DFT results

reaction Me-amd* → CH3NC(CH3)NCH2* + H* on Al/Sc-terminated Al3Sc(111), Me-amd: N,N'-dimethylacetamidinate by r2SCAN+rVV10//rev-vdW-DF2 (remark: not checked against measurements) => reaction energy at infinite separation of the adsorbed species -0.15 eV
a free-standing (001) film of 6 cation layers cut from tetragonal (P42/nmc) Hf0.5Zr0.5O2, indexed on a 3.6 × 3.6 × 5.2 Å cell, Hf and Zr in alternate planes, with 2 NH3 taken up on each face per 26 Å² cell by r2SCAN+rVV10 (remark: not checked against measurements) => relative energy of the parent bulk polymorph, referenced to bulk monoclinic P21/c 94.5 meV per cation
monoclinic InGaZnO4 (IGZO) in #10, O_{i}, ordered cations, spin moment of 0 μB in the +2 charge state and 1 μB in the +1 charge state by HISS (remark: one vibration describes it poorly; the carrier changes its orbital on the way; such barriers missed their lab check, and real ones can be far lower) => classical h⁺ capture barrier (CCD curve crossing, q_initial = +1) 1.14 eV
alpha-Al2O3 in R-3c, As on Al's site, in its lowest form at each charge by DFT-r2SCAN (remark: the supercell may bias an open shell's anisotropy; not checked against measurements) => formation energy shift per percent of tensile biaxial (001) strain, q = -1, at EF = EV -485 meV/%, dE_f/dε (uniaxial stress ∥ [100], tensile ε > 0, q = -1, EF = E_VBM) -171 meV/%
B-doped (11-21)[1-100] symmetric tilt grain boundary in hcp Ru, interstitial solute, 1.19×10¹⁴ atoms/cm² by r2SCAN + Landauer transport (remark: this method missed its lab check on pure metals' clean boundaries; may not be converged) => ΔRA relative to the clean boundary 0.076 fΩ m², area-normalized resistance 0.472 fΩ m², average electron reflection coefficient 42.5 %, Landauer conductance per unit cross-sectional area 0.9004 ×10¹⁵ S/m²
α-cristobalite SiO2(101) with 4.9 Q³ silanols/nm², surface Si atom (bonded to 3 O, and to F of the adsorbate; 1.8 Å below the adsorbate-free surface's top heavy atom) beside reacted ClF3 (split into ClF2HO (with OH from the slab, with no bond to the surface) and F (on Si)), adsorption density 0.61 nm⁻² by r2SCAN on r2SCAN+rVV10 geometries (remark: other products may be lower) => ground-state Bader charge of Si 3.25 e, final-state Bader charge of Si, including the core-hole charge 3.55 e
gas-phase reaction CoHI → Co + HI by ωB97M(2)//PBE0-D3(BJ) (remark: not checked against measurements; spin-orbit coupling is treated only roughly) => ΔH(298 K) of reaction 205.5 kJ mol⁻¹
the aqueous oxidation of the Ge-Si bond of Ge(OH)3-SiH3 (a cluster model of SiGe) by peracetic acid, 3 further explicit waters, etchant at 1 mol/L, multistep oxidation by ωB97M-V/C-PCM//B3LYP-D4 (remark: this method missed its lab check) => Gibbs energy of the fourth transition state relative to the separated reactants (Ge-O forms, O-O breaks and H transfer, 25 °C) 29.8 kJ/mol, product-complex free energy at 25 °C, referenced to the free reactants -436.0 kJ mol⁻¹